According to GGA-PBE, a (111)-oriented surface of cubic Ag₃V [Pm3̄m] (4.8 Å thin film) has a work function of 4.32 eV.
According to HSE03, a (112̄0)-oriented surface of trigonal AlGaNP [P3m1] (3.5 Å thin film) has a calculated band gap of 3.23 eV.
At the PET-MAD-S 1.6 (machine-learned potential) level, a neutral aluminum-on-indium antisite (Al_In) (site 2 of 4) in monoclinic AlAs₄In₄P [Cm] (30-atom supercell, referenced to the pure elements) shows a formation energy of -0.44 eV.
At the GGA-PBE level, the neutral oxygen vacancy (V_O) in wurtzite magnesium monoxide (O-rich chemical potentials, 36 atoms per supercell, biaxial ε∥ = +2.25% in (0001)) shows a formation energy of 6.15 eV.